Computed values

formula	symmetry	case	theory	remark	result
3C-SiC	F-43m	interstitial C, 3C polytype, charge +1, spin 1/2, about D2 symmetry, nucleus: Si with 4 C at 1.83 to 1.87 Å, 1.83 Å from the atom with the most spin, mean of 4 alike	r2SCAN on HSE06 geometries	the isotropic part lacks core polarization	²⁹Si isotropic hyperfine coupling constant -53.5 MHz; b(²⁹Si) (A∥ = a + 2b) -4.52 MHz
ion-pair production in the gas phase (e + AlCl(NH₃) → NH₃⁺ + AlCl⁻ + e)	-	-	ωB97M-V//ωB97X-D3(BJ)	not checked against measurements	0 K thermochemical threshold energy 10.53 eV
amorphous Al₂O₃ with 7.2×10¹⁴ OH/cm²	-	reaction WF6 → WF5* + F* at a full inhibitor layer of acetic acid (bound by AcOH + OH* → C2H3O2* + H2O; 5.4 per nm²), 1.11 nm² cell, gas at 10 Pa	transition-state theory on HSE06-D3(BJ)//r2SCAN+rVV10	not checked against measurements; from a constrained structure, not a true saddle; one patch of a glass that a learned potential made; the reference layer relaxed to a lower form; the slab has a lower form; with estimated vibrations	lg(k/s⁻¹) for the reaction starting from the adsorbed state, 400 °C -1.9
MgO	Fm-3m	Au on Mg's site, in its lowest form at each charge	DD-r2SCAN	not checked against measurements	(1-/0) charge transition level above the VBM 4.62 eV; dε(0/-1)/dP, referenced to the VBM 28 meV/GPa; d(EC − ET)/dp, 0/-1 level 37 meV/GPa
[WO₃F(OH)]²⁻(aq)	-	distorted trigonal bipyramidal, singlet	B3LYP-D4/C-PCM with no outer waters	-	O-H bond distance (most positive H) 0.970 Å; zero-point energy 61.4 kJ/mol; CN_W 5
gas-phase reaction Ge(OiPr)2 → GeH(OiPr) + Me2CO	-	-	ωB97M(2)//PBE0-D3(BJ)	not checked against measurements; the saddle lies below the separated products	ΔH‡ (298 K), one step 135.5 kJ/mol
InGaZnO₄ in the amorphous state	-	Ga atom (bonded to 5 O; 2.34 Å from the defect) at interstitial H (charge +1; as a hydroxyl; nearest metals Ga at 2.3 Å, In at 2.6 Å, Ga at 2.6 Å, Zn at 2.7 Å and Ga at 2.9 Å)	r²SCAN	not checked against measurements; a learned potential made the glass; without the cell's charged background, about 0.2 eV higher per unit of positive charge; with the core hole its sign may differ	Ga 1s binding energy shift in the initial-state approximation, relative to the Ga mean in the pristine film 0.13 eV; Ga 1s binding energy shift in the initial-state approximation, relative to the same atom without the defect 0.35 eV
the gas-phase dissociative electron attachment e⁻ + LaCl2Br → LaCl2⁻ + Br	-	-	ωB97M-V//ωB97X-D3(BJ)	not checked against measurements	0 K thermochemical threshold energy 3.40 eV
Si-Ge hydrolysis step in acidic wet etching of SiGe (modeled by the SiH₂(GeH₃)-GeH₃ cluster) with aqueous H₃O⁺	-	3 further explicit waters, etchant at 1 mol/L, direct path with no adduct	ωB97M-V/SMD//B3LYP-D4	this method missed its lab check; probably too high, as the hydronium must stay beside the bond	ΔE_elec of the reactant complex vs. separated reactants -24.2 kJ/mol; electronic energy of the transition state relative to the separated reactants (Si-O forms, Si-Ge breaks and 2 H transfers) 107.1 kJ/mol; electronic energy of the exit-channel complex relative to the separated-reactant asymptote -61.5 kJ/mol
gas-phase reaction C6H5NH2 + cyclo[OSiH2OSiH2OSiH2] → C6H5NHSiH2OSiH2OSiH2OH	-	second reactant: a molecular model of a siloxane ring of three Si; surface modeled: silica	ωB97X-D3(BJ)	-	internuclear separation of the reacting H–N bond in the first reactant 1.01 Å; first-reactant Mayer bond order for the H–N bond that undergoes reaction 0.98; length of the reacting Si–O bond in the second reactant 1.64 Å; Mayer bond order (MBO) of the reactive Si–O bond in the second reactant 1.11; net atomic charge of the reacting Si in reactant 2 by Hirshfeld partitioning 0.51 e
PH3 adsorbed on Cu(111)	-	-	RPBE//rev-vdW-DF2	the same calculation in rev-vdW-DF2 missed its lab check on binding energies	Gibbs adsorption energy within the harmonic approximation at 200 °C and 10 Pa 0.84 eV; Gibbs adsorption energy within the harmonic approximation at 300 °C and 10 Pa 1.05 eV; Gibbs adsorption energy within the harmonic approximation at 400 °C and 10 Pa 1.25 eV
CsCl-type TiBe	-	r2SCAN structure	GGA-PBEsol	-	average carrier speed at the Fermi level 3.43 ×10⁵ m/s
RuH(PF₂)₂(PF₃)₂(ads) → RuH(PF₂)(PF₃)₂(ads) + PF₂(ads) on Ru(0001)	-	-	r2SCAN+rVV10//rev-vdW-DF2	the same calculation in rev-vdW-DF2 missed its lab check; a bond is so stretched that an adsorbate may be little more than its pieces; the saddle has no imaginary mode on a rigid slab; the path may not begin at the reactant's pose	activation energy from the adsorbed reactant 0.20 eV
Si₄O₅N₂ in the amorphous state	-	reaction Si-N + HF → Si-F + H-N of one molecule with one Si-N bond, at one 1.73 Å bond picked as typical, with the attacked Si bonded to 2 O and 2 N, and the leaving N to 3 Si at angles of 131° and 131° to the bond, in the product	r2SCAN+rVV10	a learned potential made the glass; the attacked bond doesn't fully break	leaving-group distance d(Si–N_lg) at the attacked Si 1.91 Å; distance between the attacked Si and the F of the molecule 1.71 Å; F(molecule)–H(transferred) distance 3.33 Å; N···H distance (leaving atom to transferred atom) 1.02 Å
cubic Mo₃Al	Pm3̄n	substitutional H (H_Mo) in the off-centre configuration	PBEsol + defect scattering theory	not checked against measurements	residual resistivity per atomic percent in the dilute limit 48.0 μΩ cm per at.%
gas-phase dissociative electron attachment e⁻ + MnCp(NH2) → MnCp⁻ + NH2	-	-	B2GP-PLYP-D3(BJ)//ωB97X-D3(BJ)	not checked against measurements	0 K thermochemical threshold energy 2.48 eV
Ruddlesden-Popper Sr3Ti2O7	-	(001) film at 0% biaxial strain, space group I4/mmm, the ideal Ruddlesden-Popper cell's axes a ≤ b, single domain at 0 K and fixed strain	GGA-PBEsol	the same calculation in r2SCAN+rVV10 missed its lab check	avg. static dielectric constant κ 139; static relative permittivity along the film normal 29.4; static κ along the a axis 194; static κ along the b axis 194; static dielectric constant along c 29.4
diamond cubic Si	Fd-3m	interstitial Tc, charge 0, spin 1/2, about D2d symmetry, nucleus: Si with 4 Si at 2.33 to 2.36 Å, 4.78 Å from the atom with the most spin, mean of 4 alike	PBEsol on HSE06 geometries	not a gapped ground state in this method; sensitive to the k-mesh; the isotropic part lacks core polarization	²⁹Si isotropic hyperfine coupling constant 3.92 MHz; b(²⁹Si) (A∥ = a + 2b) 0.09 MHz
ZnO (space group P63mc) with 1.39% Ge occupancy of the Zn sites (5.9×10²⁰ Ge atoms per cm³)	-	periodic array of neutral dopants, at the undoped r2SCAN lattice, no spin-orbit coupling	LAK on r2SCAN geometries	not checked against measurements	rigid-band EF − E_CBM of the pure host at equal electron concentration 1.181 eV; density of states at the Fermi energy for a rigid-band model of the pristine host with equal electron density 2e+21 per eV per cm³
polar orthorhombic (Pca21) HfO2 with Sr on 3.12% of the cation sites and compensating vacancies on 1.56% of the O sites	-	(001) film at +1% biaxial strain, one quasi-random Hf31SrO63 cell, uniform polarization reversal through the tetragonal structure	DFT-LDA	the same calculation in r2SCAN+rVV10 missed its lab check; the tetragonal structure is no minimum here, so the path may pass by others; real films switch at far lower fields	homogeneous-switching coercive field from the path's steepest slope, forward 14.7 MV/cm; intrinsic coercive field from the maximum slope of the switching path, backward 11.4 MV/cm
B-Ta₂O₅	-	Re on the Ta site	G0W0@r2SCAN + r2SCAN relaxation energies	spin-orbit coupling matters here, and is left out; less sure for a partly filled d or f shell; the host's gap is unsure; not converged with the cell's size; not checked against measurements	(1+/2+) charge transition level above the VBM 2.36 eV
α-cristobalite SiO₂(101) slab with single (Q3) silanols at a coverage of 4.9 nm⁻²	-	Zr atom (in C6H20HfN3O3Zr; bonded to 3 O, and to 2 O of the surface) of the adsorbed product of the step Zr-O-H* + Hf(NMe2)4 → Zr-O-Hf(NMe2)3* + HNMe2 (earlier: ZrCl4 binds at O-H and loses Cl as HCl, then H2O replaces the grafted group's Cl with OH, releasing HCl (three times)), coverage 0.61 per nm²	r2SCAN ΔSCF on r2SCAN+rVV10 geometries	its lab check passed, but had no case like this; its calibration, in a metal, may not carry over; the product may have lower forms; less sure, as electrons probably drifted into a level that the hole pulls down; less sure for a transition metal in a compound	Zr 3d5/2 XPS binding energy referred to the vacuum level of the surface before adsorption and calibrated to a single measured peak 187.76 eV
hexagonal WC	P6̄m2	Ni on the C site	optB86b-vdW on r2SCAN geometries	not checked against measurements	dissolution energy of Ni with bulk Ni and diamond as reference states 5.41 eV
Ti_5 cluster on the clean TiC(100) surface	-	lowest form found, unreacted with the surface	GGA-PBEsol	the same calculation in r2SCAN+rVV10 missed its lab check; rests on an intact structure that is metastable against reacting with the surface	cluster binding energy per atom vs. separated adatoms on the surface (positive = bound) 0.58 eV; E_detach (one atom to an isolated adatom) 0.70 eV; formation energy per atom relative to the bulk metal 0.70 eV; energy released per atom on forming the adsorbed cluster from free gas-phase atoms (positive if exothermic) 5.13 eV; E_3 + E_2 − EN (adsorbed clusters, N the total number of atoms) 0.82 eV
β-Si₃N₄(0001) with surface group densities of 6.0 nm⁻² (OH) and 6.0 nm⁻² (NH)	-	tetrakis(dimethylamido)hafnium adsorbed on a full inhibitor layer of bis(dimethylamino)dimethylsilane (bound by SiMe2(NMe2)2 + H* → SiC4H12N* + C2H7N; 2.0 per nm²), less one molecule per cell,, 1.50 nm² cell	optB88-vdW//r2SCAN+rVV10	not checked against measurements; the slab has a lower form	adsorption energy of the intact molecule, negative when bound -1.43 eV
SiH3(NMe2) adsorbed on bare β-Ga2O3(010)	-	coverage 0.73 per nm², reacted: split into SiC2H8N (on Ga and O) and H (on Ga), 1 Si-H bond opened	r2SCAN+rVV10	not checked against measurements; the surface is metastable, as it has a lower form; other products may be lower	reactive adsorption energy relative to the gas-phase molecule (negative = exothermic) -3.80 eV
a free-standing (101) film of 8 cation layers cut from polar orthorhombic (Pca21) HfO2	-	polar axis c, with 1 NH3 taken up on each face per 36 Å² cell	r2SCAN on r2SCAN+rVV10 geometries	not checked against measurements	energy of the uncleaved crystal above the bulk monoclinic phase (space group P21/c) 61.7 meV per cation
wurtzite-type AlN with boron substituted on 12.5% and lanthanum on 12.5% of the cation sites	-	stress-free, one quasi-random Al36B6La6N48 cell, single domain	HSE	not checked against measurements	elastic tensor component C11 235 GPa; elastic tensor component C12 101 GPa; elastic tensor component C13 109 GPa; elastic tensor component C33 286 GPa; elastic tensor component C44 80 GPa
cubic BAs	F4̄3m	N in an interstitial position, charge +1, no free-carrier scattering, 1e20 defects/cm³	r2SCAN + T-matrix and Boltzmann transport	this method missed its lab check on dopants that give free carriers; rough, as an atom is too loosely held to be harmonic	κ_lat(200 K) 182 W m-1 K-1; κ_lat(400 K) 118 W m-1 K-1; κ_lat(600 K) 94.3 W m-1 K-1
zinc-blende Ge₀.₅Si₀.₅	-	Y on the Ge site	DD-RSH-CAM	this method missed its lab check	highest stable charge state 1 e; lowest stable net charge -1 e
gas-phase oxidative addition Ir(C2H4)Cp + HCl → IrH(C2H4)CpCl	-	-	ωB97X-D3(BJ)	-	ΔrS(298 K, 1 bar) -150.2 J/(mol K); ΔZPVE from reactants to products 16.4 kJ/mol
free pair of neutral neon and manganese atoms	-	lowest electronic state found, head-on collision, by centre-of-mass energy	scalar-relativistic Hartree-Fock	not checked against measurements	turning-point distance for a collision energy of 1 eV 2.098 Å; turning-point distance for a collision energy of 3 eV 1.692 Å; turning-point distance for a collision energy of 10 eV 1.378 Å; turning-point distance for a collision energy of 30 eV 1.128 Å; turning-point distance for a collision energy of 100 eV 0.831 Å; turning-point distance for a collision energy of 300 eV 0.589 Å